Simulation summary

1. clean (0001)-oriented α-Al2O3 surface, C atom (in C9H24HfN3; bonded to 3 H and N; one of 3 alike) of the adsorbed product of the step Hf(NEtMe)4 → Hf(NEtMe)3* + NEtMe*, 0.73 nm⁻² coverage: r²SCAN on r²SCAN+rVV10 geometries (remark: the product may have lower forms) net Bader charge of the carbon atom in the ground state 0.31 e, Bader charge of C with the core hole (hole charge included) -0.79 e, Bader electrons gained by the adsorbate upon core-hole creation (overestimates the charge transfer) 0.14, range of initial-state C 1s core-level shifts among like atoms (max − min) 0.34 eV
2. amorphous SiO2 surface with Si-CH3 species at an areal density of 4.1 nm⁻², C atom (in C6H10; bonded to 2 H and 2 C; one of 2 alike) of reacted 3-hexyne (turned into C7H13 (with CH3 from the slab, on Si)), 0.69 nm⁻² coverage: r²SCAN on r²SCAN+rVV10 geometries (remark: one small patch, and a learned potential made the glass; other products may be lower) net Bader charge of the carbon atom in the ground state 0.05 e, Bader charge of C with the core hole (hole charge included) -1.11 e, Bader electrons gained by the adsorbate upon core-hole creation (overestimates the charge transfer) 0.24, range of initial-state C 1s core-level shifts among like atoms (max − min) 0.19 eV
3. hydroxylated m-HfO2(-111) with terminal and bridging OH coverages of 2.3 and 2.3 nm⁻², C atom (in C13H17Hf; bonded to 3 H and Hf) of the adsorbed product of the step O-H* + Hf(MeCp)2Me(OMe) → O-Hf(MeCp)2Me* + MeOH, 0.76 nm⁻² coverage: r²SCAN on r²SCAN+rVV10 geometries (remark: the product may have lower forms) net Bader charge of the carbon atom in the ground state -0.47 e, Bader charge of C with the core hole (hole charge included) -1.26 e, Bader electrons gained by the adsorbate upon core-hole creation (overestimates the charge transfer) 0.15
4. pristine TiN (100) facet, C atom (bonded to H and 2 N) of intact adsorbed imidazole, 0.86 nm⁻² coverage: r²SCAN on r²SCAN+rVV10 geometries (remark: the hole is probably overscreened in this small cell) Bader charge of C with the core hole (hole charge included) -0.31 e, Bader electrons gained by the adsorbate upon core-hole creation (overestimates the charge transfer) 0.99
5. (0001) face of ruthenium with 25% of its hcp hollows filled by oxygen in a 2×2 superstructure, C atom (bonded to 3 H and Pt; one of 2 alike) of intact adsorbed Pt(MeCp)Me3, 0.99 nm⁻² coverage: r²SCAN on r²SCAN+rVV10 geometries (remark: partly dissociated, with a bond stretched by over 18%) net Bader charge of the carbon atom in the ground state -0.06 e, Bader charge of C with the core hole (hole charge included) -1.03 e, Bader electrons gained by the adsorbate upon core-hole creation (overestimates the charge transfer) 0.76, range of initial-state C 1s core-level shifts among like atoms (max − min) 0.16 eV
6. bare a-InGaZnO4, C atom (bonded to O and Co; C-O 1.14 Å, C-Co 1.76 Å; one of 5 alike) of intact adsorbed dicobalt hexacarbonyl tert-butylacetylene, 0.86 nm⁻² coverage: r²SCAN on r²SCAN+rVV10 geometries (remark: one small patch, and a learned potential made the glass) net Bader charge of the carbon atom in the ground state 1.05 e, range of initial-state C 1s core-level shifts among like atoms (max − min) 0.32 eV
7. H/Si(100)-(2×1) (1 ML, one H per dimer atom), C atom (in C5H3F6O2; bonded to H, O and 2 C) of reacted hexafluoroacetylacetone (enol) (turned into C5H3F6O2 (with H from the slab, on Si)), 0.85 nm⁻² coverage: r²SCAN on r²SCAN+rVV10 geometries (remark: other products may be lower) net Bader charge of the carbon atom in the ground state 0.57 e, Bader charge of C with the core hole (hole charge included) -0.52 e, Bader electrons gained by the adsorbate upon core-hole creation (overestimates the charge transfer) 0.16
8. bare (010) surface of NiSi (space group Pnma, b < a and b < c), C atom (in C10H10Ru; bonded to H and 2 C, and to Si of the surface) of reacted RuCp2 (rearranged), 0.89 nm⁻² coverage: r²SCAN on r²SCAN+rVV10 geometries (remark: the thin slab distorts; the surface is metastable, as it has a lower form; other products may be lower) net Bader charge of the carbon atom in the ground state -0.58 e, Bader charge of C with the core hole (hole charge included) -1.30 e, Bader electrons gained by the adsorbate upon core-hole creation (overestimates the charge transfer) 0.60
9. bare Mo(110), C atom (in CH3; bonded to 3 H, and to 3 Mo of the surface; one of 2 alike) of reacted InMe3 (split into CH3In (on Mo) and 2 × CH3 (on Mo)), coverage 0.89 per nm²: r²SCAN on r²SCAN+rVV10 geometries (remark: other products may be lower) net Bader charge of the carbon atom in the ground state -0.63 e, Bader charge of C with the core hole (hole charge included) -1.28 e, Bader electrons gained by the adsorbate upon core-hole creation (overestimates the charge transfer) 0.62
10. (2×2) phase of fcc-site O on Ir(111) at 1/4 ML coverage, C atom (bonded to 2 H, C and S) of intact adsorbed BuSH, 0.98 nm⁻² coverage: r²SCAN on r²SCAN+rVV10 geometries net Bader charge of the carbon atom in the ground state -0.10 e, Bader charge of C with the core hole (hole charge included) -1.09 e, Bader electrons gained by the adsorbate upon core-hole creation (overestimates the charge transfer) 0.53